DFT results

sodium cuprate(III) (NaCuO₂) (Amm2), temperature: 300
functional: HSE06
component of the lattice thermal conductivity tensor along c at 300 K (DFT-HSE06, BTE): 4.26 W/m·K

chalcopyrite AgFeSe₂
functional: r2SCAN
atomic volume: 24.0 Å3/atom

Sr2ZrTi(BO3)4 (P-1)
functional: r2SCAN
K_0: 114 GPa

LiGaGe6 (P61), (11-20) surface
functional: r²SCAN+rVV10
remark: perhaps lowered by a distortion
specific surface energy: 1.01 J/m^2